Simulation summary

[HSEsol] InS (indium monosulfide), two-dimensional structure, on the lattice of InSe: computed band gap = 2.1 eV
[DFT (r2SCAN)] Al₂TaNbO₈ in Cm, -3% biaxial strain in the (001) plane (remark: doubtful): hole mass (harmonic mean over directions) = 2.529 m_e